Computed values

BaSr2MgTe4 in P-1
functional: LDA
remark: doubtful: it includes the strain energy of another functional's geometry
energy relative to the P2/m order with 46% unlike pairs: -20.13 meV/atom